DFT (r2SCAN) predicts that rhombohedral Hf3PbB5 (space group No. 166) has an energy of formation of -0.88 eV per atom. DFT (r2SCAN) gives cubic Th4Ge3 (space group No. 220) an energy of formation of -0.76 eV per atom. r2SCAN+U gives monoclinic LuBi3O6 (space group No. 8) (no spin) an energy of formation of -1.97 eV per atom. HSEsol predicts that monoclinic LiCaY3GeS4 (space group No. 8) has an energy of formation of -1.93 eV per atom.